Computed values

Task: estimate the DFT-r2SCAN result for BeAl2Ta2O9 (Cc).
Answer: rigidity modulus 100 GPa and elastic modulus 256 GPa

Task: estimate the phonons alone in r²SCAN, at 300 K result for ScNbB$_4$ (Immm).
Answer: r2SCAN electron mean free path at 300 K 27.5 nm

Q: What does r²SCAN+U give for Tm$_2$Mo$_2$O$_7$ (I4$_1$/a)?
A: The degree of cancellation of the positive thermal expansivity contribution by negative-γ phonon modes at T = 300 K (Hubbard-corrected r2SCAN) is 0.00 %.

Q: What does DFT-HSE06 give for Na4NiPdC12 (P4/mmm)?
A: The optical permittivity ε$_{opt}$ is 3.99, the min. optical phonon freq. (Γ point) is 63 1/cm and the wavenumber of the highest vibrational mode at the Brillouin zone center with TO–LO splitting is 2193 1/cm.

Task: estimate the DFT-r2SCAN result for Mn$_3$Ni$_5$ (Cmmm).
Answer: atomic volume 11.5 Å3/atom

Q: What does DFT-HSE06 give for BaZn4Se5 (P-4m2)?
A: The computed minimum direct band gap is 2.19 eV.

Task: estimate the DFT-r2SCAN result for the (001) surface of Y3SiSe2 (Immm).
Answer: surface energy σ 0.71 J/m2

Task: estimate the r²SCAN+rVV10 result for Rb$_2$TiAl$_2$P$_4$ (P4$_2$/mcm).
Answer: crystal density 2.91 g/cm^3, ΔE vs. competing phases 67 meV atom⁻¹ and cohesive energy per atom 3.92 eV per atom

Task: estimate the anisotropic Eliashberg theory in r²SCAN result for Ti$_5$C$_4$H (P3m1).
Answer: r2SCAN superconducting critical temperature from the anisotropic Eliashberg equations with any spin–orbit coupling (SOC) correction applied 0.0 K

Q: What does r²SCAN+rVV10 give for Pt$_2$HfS$_6$ (P-31m)?
A: The crystal density is 6.69 g/cm^3, the ΔE vs. competing phases is 84 meV atom⁻¹ and the cohesive energy per atom is 4.97 eV per atom.

Task: estimate the r²SCAN+rVV10 result for TmAuTe$_2$ (P-3m1).
Answer: atomic volume 27.1 Å3/atom

Task: estimate the DFT-r2SCAN result for the (0001) surface of lead zirconate (R-3).
Answer: valence band maximum below the vacuum level 5.06 eV